Task: estimate the transition-state theory on ωB97M-V//r2SCAN+rVV10 result for tricarbonyl(trimethylenemethane)ruthenium adsorbed on a full inhibitor layer of bis(dimethylamino)dimethylsilane (bound by SiMe2(NMe2)2 + H* → SiC4H12N* + C2H7N; 2.3 per nm²), less one molecule per cell, on hydroxylated monoclinic ZrO$_2$(-111) facet bearing 4.5 bridging OH groups per square nanometer (A = 1.33 nm², P = 10 Pa) (remark: not checked against measurements; with estimated vibrations).
Answer: base-10 logarithm of the equilibrium fractional coverage of the intact adsorbate at 250 °C, without reactions -3.0

Task: estimate the r2SCAN+rVV10 result for a shorted capacitor of polar (Pca21) Hf0.5Zr0.5O2 (001) between W(110) electrodes (8 cation planes thick, ordered alloy, bcc W strained to fit the film, abrupt single-domain model, polarization counted from cubic fluorite, with 1/2 N added for each outermost cation at its top interface, at the bottom electrode) (remark: this method missed its lab check; includes any change in the interface's bonding).
Answer: Δφ$_{Bn}$ on switching P from pointing toward the electrode to pointing away from it -0.30 eV, change in electron barrier height on polarisation reversal (away from the electrode minus towards it, rescaled to a thick film) -0.29 eV and effective screening length of the electrodes -0.023 Å

Task: estimate the r2SCAN + transition-state theory with a kT/h prefactor result for a normal C-C bond near the interface between SiO$_2$ and the polar faces of 4H-SiC (model 4) (1.1 Å into the 4H-SiC from interface 1, the Si face, (0001), of 4H-SiC against SiO2, total charge +1, reaction: among the atoms of C-H-C, a step that breaks C-H and forms C-C and O-H) (remark: one path at one site in one model; a more direct path may be much lower; not checked against measurements).
Answer: log10 of the forward rate constant (s⁻¹) from the ZPE-corrected barrier at 125 °C -5.6 and log10 of the forward rate constant (s⁻¹) from the ZPE-corrected barrier at 400 °C 2.2

Task: estimate the ωB97M-V/SMD//B3LYP-D4 result for the intermediate in the aqueous oxidation of the Si-H bond of SiH2(GeH3)-H (a cluster model of SiGe) by H2O2 (3 further explicit waters, etchant at 1 mol/L, multistep oxidation; at this point: adduct).
Answer: Si-H Wiberg bond order (bond to the leaving group) 0.81, IAO atomic charge at the Si centre 0.54 e, leaving H atom charge (IAO) -0.26 e and WBI(Si–O, new bond) 0.28

Task: estimate the r2SCAN on HSE06 geometries result for Li$_{\mathrm{Zn}}$ in InGaZnO$_4$ [P2/m, monoclinic] (Ga and Zn ordered in rows, charge 0, spin 1/2, about C1 symmetry, nucleus: Zn with 4 O at 1.97 to 2.03 Å, 2.03 Å from the atom with the most spin).
Answer: C$_Q$(⁶⁷Zn) 12.2 MHz and ∫(ρ↑ − ρ↓) dV over the atom's Voronoi cell 0.004 electrons

Q: What does LAK give for interstitial O in a metal/insulator/metal stack of amorphous Al$_2$O$_3$ between Mo(110) electrodes, with 6.2 more O per nm² (interface #1, 1.4 Å from the electrode's outermost atomic layer, 8.9×10¹³/cm²) (remark: one site in one model; the defect moves or rebonds away from this site; not checked against measurements)?
A: The E$_f$ at the electrode's E$_F$ (O$_2$ molecule reference) is -4.66 eV.

Q: What does RPBE ΔSCF on r2SCAN+rVV10 geometries give for a P atom (bonded to 3 H, and to Ni of the surface) of intact adsorbed PH3 on clean NiAl(110) (θ = 1.08 nm⁻²) (remark: not checked against measurements)?
A: The work-function-corrected P 2p3/2 binding energy shift vs. P with 3 bonded H neighbours in PH$_3$ vapour (Φ of the adsorbate-free surface added) is -1.53 eV.

Task: estimate the PW6B95-D3(BJ)//ωB97X-D3(BJ) result for the encounter complex for gas-phase conversion of AlF$_3$ and Zn(C$_2$H$_5$)$_2$ into Al(C$_2$H$_5$)F$_2$ and Zn(C$_2$H$_5$)F by ligand exchange (spin-zero state) (remark: not checked against measurements).
Answer: enthalpy at 298 K with respect to the infinitely separated reactants -60.2 kJ/mol

Task: estimate the HSE06 on r2SCAN geometries result for an In atom (neighbours O at 2.07, 2.11, 2.20, 2.21, 2.26 and 2.32 Å; nearest metal Ga at 2.94 Å; 3.72 Å from the defect) at an O vacancy (charge +1; the missing O was bonded to 2 Ga and 1 Zn; nearest metals Ga at 1.5 Å, Ga at 1.6 Å, Zn at 3.0 Å, Zn at 3.1 Å and Zn at 3.5 Å) in amorphous indium gallium zinc oxide with an atomic ratio of In:Ga:Zn = 1:3:6 (remark: a learned potential made the glass; this form is never the stable one in HSE06).
Answer: s-orbital spin population in the atom's PAW sphere 0.002 electrons, p-orbital spin population in the atom's PAW sphere 0.001 electrons and d component of the site-projected spin magnetisation (PAW sphere) 0.000 electrons

Q: What does PBEsol give for Vac$_{\mathrm{Ta}}$ in body-centered cubic Ta (remark: this method missed its lab check)?
A: The hydrostatic strain-induced shift in formation energy at ΔV/V = -1.5% is -157 meV, the hydrostatic strain-induced shift in formation energy at ΔV/V = +1.5% is 144 meV, the formation energy shift under -2% in-plane biaxial strain on (110) is -293 meV, the formation energy shift under +2% in-plane biaxial strain on (110) is 92 meV, the formation energy relative to the unstrained crystal at -1% strain under [100] uniaxial stress is -31 meV and the formation energy relative to the unstrained crystal at +1% strain under [100] uniaxial stress is 22 meV.

Q: What does ωB97M-V//ωB97X-D3(BJ) give for the gas-phase dissociation AlCl2(OtBu)⁻ → AlCl2 + OtBu⁻ (remark: not checked against measurements)?
A: The dissociation energy at 0 K is 4.00 eV.

Q: What does transition-state theory on HSE06-D3(BJ)//r2SCAN+rVV10 give for the reaction RuO4 → RuO4* (in which the surface's Si-N bond parts) at a full inhibitor layer of pivalic acid (bound by tBuCOOH + NH2* → C5H9O2* + NH3; 3.4 per nm²), less one molecule per cell, on amorphous Si3N4 with 4.3 NH2 and 4.3 NH per nm² (1.16 nm² cell, gas at 10 Pa) (remark: not checked against measurements; from a constrained structure, not a true saddle; its edge-sharing tetrahedra may be unusually reactive; one patch of a glass that a learned potential made; the final products' energy is unknown; the slab has a lower form; with estimated vibrations)?
A: The base-10 logarithm of the per-site net rate in s⁻¹ at 150 °C, assuming no competing reactions is -66.7, the base-10 logarithm of the per-site net rate in s⁻¹ at 250 °C, assuming no competing reactions is -53.8 and the base-10 logarithm of the per-site net rate in s⁻¹ at 350 °C, assuming no competing reactions is -45.0.